Simulation summary

Within LAK on r²SCAN geometries, an O atom (bonded to 2 In, 1 Ga and 1 Zn; 3.17 Å from the defect) at an O vacancy holding one H (charge -1; as H on metal; the missing O was bonded to 3 In; nearest metals In at 1.6 Å, In at 2.1 Å, In at 2.2 Å, Ga at 2.9 Å and Ga at 3.5 Å) in a-InGaZnO₄ model prepared by cooling at 3 K/ps (remark: such values missed their lab check; a learned potential made the glass; metals trap two of the electrons, and in HSE06 such forms are almost never as stable as charge +1; the sign means little, as η is near 1) is found to have a quadrupole coupling C_Q of ¹⁷O of -1.49 MHz.